Computed values

amorphous InGaZnO$_{4}$ quenched at 3 K/ps, Ga atom (bonded to 4 O; 3.87 Å from the defect) at an O vacancy (charge +2; the missing O was bonded to 1 In, 1 Ga and 1 Zn; nearest metals In at 2.1 Å, Ga at 2.4 Å, Zn at 2.7 Å, Ga at 3.6 Å and Ga at 3.7 Å) | HSE06 on r2SCAN geometries (remark: such values missed their lab check; a learned potential made the glass; includes a lasting rearrangement of the glass; the sign means little, as η is near 1) | ⁷¹Ga NMR quadrupolar coupling parameter C_Q: -14.1 MHz
gas-phase dissociative electron attachment e⁻ + GaMePh → GaMe + Ph⁻ | CCSD(T)//ωB97X-D3(BJ) (remark: not checked against measurements) | 0 K thermochemical limit for the reaction: 0.77 eV
Mo2C [Pbcn], B migration by the interstitial mechanism, in the fastest direction, along [001], under 1 bar each of B2H6 and H2, as if the solution stayed dilute and no compound formed | r2SCAN + harmonic transition-state theory (remark: not checked against measurements; one saddle of the network is mostly a move of host atoms, with an assumed prefactor) | log10 permeability in atoms/(m·s) at 100 °C: -10.5
Si (silicon), sulfur–fluorine complex (S$_\text{Si}$–F$_\text{i}$), spin state with total moment 0 μB for defect charge +1 and 1 μB for defect charge 0 | HSE06 hybrid DFT (remark: it has rearranged away from the named sites; depends on the cell's size; such values missed their lab check) | luminescence band width at 0 K for capture of a hole by the defect with charge 0: 0.05 eV
substrate-free Hf$_{0.5}$Zr$_{0.5}$O$_{2}$ film 6 cation layers thick, cut parallel to the (100) plane of the monoclinic P21/c crystal, alternating Hf and Zr planes, 1 O per surface per 27 Å² cell replaced by 2 F each | one-shot HSE06 on r2SCAN+rVV10 orbitals and geometries (remark: this method missed its lab check; the k-mesh can miss a band edge) | ionization energy from the bulk VBM averaged over both surfaces: 9.77 eV
CdTe (F-43m) with In on 6.25% of the Cd sites (9.0×10²⁰ cm⁻³), periodic array of neutral dopants, at the undoped r2SCAN+rVV10 lattice, no spin-orbit coupling | HSE06 on r2SCAN geometries (remark: not checked against measurements; its carriers are neither clearly free nor bound) | VBM shift upon doping, with host-core alignment: -0.022 eV | unfolded spectral weight of the valence band maximum: 99 % | atom-projected weight of In at the valence band edge E$_{V}$: 0.5 %
bare GaN (10$\bar{1}$0) substrate, intact adsorbed C2H4, surface coverage 1.01 nm⁻² | r2SCAN on r2SCAN+rVV10 geometries | ΔE$_{vac}$ (adsorbate-covered minus adsorbate-free surface): -0.16 eV
uncovered, distorted (100) face of TaN in its cubic phase, Cl atom (bonded to Mo, and to Ta of the surface; Cl-Mo 2.52 Å, Cl-surface Ta 2.46 Å; one of 2 alike) of intact adsorbed MoCl5, surface coverage 0.65 nm⁻² | PBEsol ΔSCF on r2SCAN+rVV10 geometries (remark: not checked against measurements; the thin slab distorts; the surface is metastable, as it has a lower form; may be in another magnetic state; the slab is probably too thin, so it may be 0.4 eV off) | Cl 2p3/2 binding energy shift relative to Cl bonded to H in gas-phase HCl (work function of the adsorbate-free surface added): -4.82 eV
Si$_{2}$CN$_{4}$ (silicon carbodiimide nitride) [Aea2], lithium at the carbon position (Li$_\text{C}$) | DD-RSH-CAM (remark: this charge state isn't settled) | d$_{min}$(Li–N), q = -1: 1.79 Å | lithium displacement from the lattice site in the -1 charge state: 1.22 Å | d$_{min}$(Li–N), q = -2: 1.80 Å | lithium displacement from the lattice site in the -2 charge state: 0.99 Å | d$_{min}$(Li–N), q = -3: 1.88 Å | lithium displacement from the lattice site in the -3 charge state: 0.87 Å
amorphous Al$_{2}$O$_{3}$ capped with amorphous ZrO$_{2}$, Zr atom (bonded to 1 H at 1.97 Å and 6 O at 2.04 to 2.25 Å; bonded to the added H; 2.9 Å into the amorphous ZrO2 from the interface) at interstitial H (charge -1; 2.0 Å into the amorphous ZrO2 from the interface) in a stack | HSE06 ΔSCF (remark: atoms' shifts narrowly missed their lab check; one small model of the interface) | Zr 3d core-electron binding energy shift (ΔCEBE), zeroed at the interior average of the amorphous ZrO$_{2}$ film without the defect: -0.54 eV
Si2N2O, recoiling Si atom, sinoite structure, axes c < b < a, bonded to 3 N and 1 O, 200-atom cell at 0 K, kicked about 3° off [-100], 15° from pointing at a bonded neighbour, on a line that passes 0.2 Å from the Si atom 3.1 Å ahead, one trajectory after a recoil of 27.1 eV | HSE06 on r2SCAN geometries (remark: not checked against measurements) | highest potential energy of any trajectory frame, referenced to the ideal crystal: 22.03 eV
H_i in a-In-Sn-Zn-O (In:Sn:Zn = 1:1:1), site-averaged | r2SCAN meta-GGA (remark: a learned potential made the glass; not checked against measurements; leaves out levels buried in the valence band, so may be too shallow; some of its traps are shallow in r2SCAN, and may ionise in a larger cell) | filled KS level relative to the conduction band edge, charge state -1, as a hydroxyl next to two trapped electrons: -0.14 eV
ZnO (zinc oxide), ruthenium at the zinc position (Ru$_\text{Zn}$), spin-polarized, total moment 0 μB at charge state +2 and 1 μB at charge state +1, not the lowest-energy structure but a metastable one at charge state +1 | HISS + one-dimensional multiphonon theory with HSE06 coupling (remark: a lower electronic state was found; such values missed their lab check badly, and real capture can be far faster) | direct non-radiative multiphonon capture cross-section for holes at 300 K, defect initially in charge state +1: 8.2e-20 cm²
amorphous In-Zn oxide (In:Zn = 1:2), Zn atom (neighbours O at 1.97, 1.98, 1.98 and 2.01 Å; nearest metal Zn at 2.90 Å; 3.42 Å from the defect) at interstitial H (charge +1; as a hydroxyl; nearest metals Zn at 2.3 Å, In at 2.5 Å, In at 2.6 Å, In at 2.8 Å and In at 2.9 Å) | r2SCAN meta-GGA (remark: such values missed their lab check; a learned potential made the glass) | zinc-67 quadrupolar coupling C_Q: 8.5 MHz | asymmetry η$_{Q}$ of the quadrupole coupling tensor: 0.69
fifth intermediate in the aqueous cleavage of the Si-N bond of Si(OSiH3)(NH2)2-NHSiH3 (a cluster model of silicon oxynitride) by H3PO4 with H3O⁺, 3 further explicit waters, etchant at 1 mol/L, its parts already together, associative path; at this point: adduct | B3LYP-D4/C-PCM | internuclear distance of the scissile Si–N bond to the leaving group: 1.837 Å
cubic Y2O3 [Ia-3], Ca on Y's site next to Ge on Y's site, charge +1, spin 1/2, on the Y site with 6 O at a mean 2.28 Å and the Y site with 6 O at a mean 2.28 Å, about C1 symmetry, nucleus: Y with 6 O at 2.24 to 2.36 Å, 4.95 Å from the atom with the most spin | r2SCAN on HSE06 geometries (remark: the isotropic part lacks core polarization) | A$_{iso}$(⁸⁹Y): -0.92 MHz | anisotropic ⁸⁹Y hyperfine parameter b (A∥ = a + 2b): -0.86 MHz
AlN (aluminum nitride), oxygen–titanium complex (O$_\text{N}$–Ti$_\text{Al}$), charge 0, spin 1, about Cs symmetry, nucleus: N with 3 Al at 1.85 to 1.86 Å and 1 Ti at 2.14 Å, 2.14 Å from the atom with the most spin | HSE06 hybrid DFT | ¹⁴N isotropic hyperfine coupling constant: -2.45 MHz | dipolar hyperfine coupling T of ¹⁴N (A∥ = A$_{iso}$ + 2T): 0.37 MHz | ¹⁴N quadrupole coupling constant e²qQ/h: -0.30 MHz | asymmetry of the EFG tensor: 0.70 | Voronoi atomic spin population ρ: 0.035 electrons | s contribution to the site's PAW-sphere spin magnetisation: -0.002 electrons
Ni (nickel) [Fm$\bar{3}$m], freestanding [110]-oriented nanowire, 0.99 nm in diameter,, 18 atoms per unit cell | DFT (PBEsol) | maximum magnetic moment per atomic site: 0.73 Bohr magnetons | lowest site magnetic moment (largest moment taken as positive): 0.65 Bohr magnetons | summed site magnetic moments Σm_i per 18-atom cell: 12.38 Bohr magnetons
InGaZnO$_{4}$ (space group R3m) doped with 1.4×10²¹ cm⁻³ Re on 11.1% of the Ga sites, gallium and zinc occupying different crystal layers, neutral dopant superlattice, r2SCAN cell parameters of the undoped host, site symmetry m (C$_{s}$), SOC excluded | r2SCAN meta-GGA (remark: not checked against measurements; another form is close in energy, and other methods may prefer it) | relative conduction band velocity at E$_{F}$ assuming one electron per dopant (doped over undoped, with the dopant-array band-folding correction): 0.95 | unfolded conduction band (CB) weight at the Fermi level for an electron density equal to the dopant density: 93 % | proportion of conduction-band wavefunction weight on Re sites at E$_{F}$ assuming one electron per dopant: 4.1 % | replaced-atom character of the undoped conduction band at the energy corresponding to a filling of one electron per dopant: 1.8 %
amorphous Ga-Zn-O with Ga:Zn = 5:1, Ga atom (bonded to 4 O at 1.83 to 1.86 Å), pristine structure from quench run 4 | LAK on r2SCAN geometries (remark: such values missed their lab check; a learned potential made the glass) | ⁷¹Ga NMR quadrupolar coupling parameter C_Q: 9.0 MHz
c-boron nitride, missing boron atom (v$_\text{B}$), spin state with total moment 3 μB for defect charge 0 and 2 μB for defect charge -1 | r2SCAN meta-GGA (remark: such values missed their lab check) | FWHM at 0 K of the luminescence from electron capture by a centre of charge 0: 0.45 eV | luminescence band width at 0 K for capture of a hole by the defect with charge -1: 0.53 eV
Al$_{3}$Zr (zirconium trialuminide) [I4/mmm], isolated 0.83 nm thick (101) slab, D023, 17 atomic planes, Al on top and bottom, termination cut 0.49 Å over the next Al layer | RPBE on rescaled r2SCAN geometries (remark: this method missed its lab check on elements' work functions) | Φ: 4.49 eV
breakdown of Al(CH$_{3}$)$_{3}$Cl already adsorbed on molybdenum (321) into Al(CH$_{3}$)$_{2}$Cl* and CH$_{3}$* | RPBE//rev-vdW-DF2 (remark: this method puts whole depositions too far uphill) | ΔE$_{rxn}$ (species adsorbed separately): -1.39 eV
amorphous In-Ga-O with In:Ga = 3:1, O atom (bonded to 4 In; 2.58 Å from the defect) at an O vacancy with one H 3.7 Å away (charge -1; as H on metal; the missing O was bonded to 2 In and 1 Ga; the metals nearest to the vacant site are In at 2.0 Å, In at 2.0 Å, In at 3.4 Å, In at 3.4 Å and In at 3.5 Å) | r2SCAN meta-GGA (remark: not checked against measurements; a learned potential made the glass; metals trap two of the electrons, and in HSE06 such forms are almost never as stable as charge +1; without the cell's charged background, about 0.2 eV higher per unit of positive charge; with the core hole its sign may differ) | initial-state ΔBE(O 1s) vs. the O mean in the defect-free film: 0.04 eV | defect-induced initial-state shift in the O 1s binding energy of the same atom: -0.19 eV
bare GaAs(110), surface Ga atom (bonded to 3 As, and to O of the adsorbate; 0.5 Å below the adsorbate-free surface's top heavy atom) beside intact adsorbed HCOOH, coverage 0.74 per nm² | PBEsol ΔSCF on r2SCAN+rVV10 geometries (remark: its lab check passed, but had no case like this; its calibration, in a metal, may not carry over) | E$_{B}$(Ga 2p3/2) (adsorbate-free surface E$_{vac}$ = 0, calibrated to one experimental line): 1121.86 eV
Hf(OH)$_{3}$-NH$_{2}$ + HF reaction in water (Hf–N cleavage, cluster model of an oxidized Hf nitride surface), 3 additional explicit water molecules, 1 M etchant, pathway in which the metal first binds the incoming group | PBE0-D3(BJ)/SMD//B3LYP-D4 (remark: this method missed its lab check; the change with temperature is unreliable; the metal has fewer neighbors than in many solids, so may react far more easily than its film; the metal may hold too few waters; ωB97M-V's barriers on metals are below measured ones) | log10 of the reaction rate per bond in 1/s from the Eyring equation at 80 °C with 1 M etchant: 4.1
hydroxylated monoclinic HfO2(-111), with 2.3 terminal OH and 2.3 bridging OH per nm², reaction O-H* + Cu(hfac)(vtms) → O-Cu(vtms)* + Hhfac (first ligand exchange; vtms = vinyltrimethylsilane), 1.31 nm² cell | r2SCAN+rVV10 (remark: not checked against measurements; a bond of the adsorbed molecule has already changed; other bonds change too) | adsorption energy before reaction (negative if bound): -2.16 eV
Pd substituting for one Ti atom in the outermost layer of the Si/Ti-terminated C54-TiSi$_{2}$(131) surface, lattice parameters a < b < c | r2SCAN+rVV10 on rescaled rev-vdW-DF2 geometries (remark: the same calculation in rev-vdW-DF2 missed its lab check on pure metals) | E$_{f}$(Pd_Ti) with respect to solid Pd and Ti: -0.40 eV | E$_{seg}$ (vs. equivalent site 4.6 Å deep, negative when this site is preferred): -1.74 eV
SiMe2(NMe2)2 adsorbed on fluorinated bixbyite In2O3(111), with 3.4 bridging F per nm², coverage 0.56 per nm², intact | r2SCAN+rVV10 (remark: a bond of the surface opens) | min. d(N–In), adsorbate N to surface In: 2.54 Å | largest change in d(Si–N) from the free to the adsorbed molecule: 0.079 Å | largest change in d(C–N) from the free to the adsorbed molecule: 0.044 Å | largest change in d(C–H) from the free to the adsorbed molecule: -0.012 Å
cleavage of hydrogen from surface-bound HCO, with CO and H both staying adsorbed, on Ni$_{2}$Al$_{3}$(10$\bar{1}$1) terminated by aluminum | rev-vdW-DF2 (remark: not checked against measurements) | ΔE$_{rxn}$ (species adsorbed separately): 1.01 eV
unmodified copper (100), ordered monolayer of the phosphonic acid C12H24F3O3P (R-PO(OH)2 → RPO3H* + ½ H2, R = 12,12,12-trifluorododecyl) | rev-vdW-DF2 (remark: not checked against measurements; a small difference, which magnifies errors) | incremental reaction energy per added molecule (3.16 → 3.94 nm⁻², negative if exothermic): -3.2 eV | incremental reaction energy per added molecule (3.94 → 4.51 nm⁻², negative if exothermic): -2.7 eV
SiO$_{2}$ on strained Si$_{0.75}$Ge$_{0.25}$(001), lattice-matched in-plane to Si, Si dangling bond (backed by two Si and one Ge, a centre of the Pb family) near the interface, 0.9 Å into the Si0.75Ge0.25 from interface 1, total charge 0, reaction: Si-H + H2S → Si-SH + H2 | r2SCAN + harmonic transition-state theory (remark: one path at one site in one model; the products have a lower arrangement; only H's modes are counted; no tunnelling; not checked against measurements) | k$_{H}$/k$_{D}$ for the reverse reaction at 125 °C: 2.8 | k$_{H}$/k$_{D}$ for the reverse reaction at 400 °C: 2.2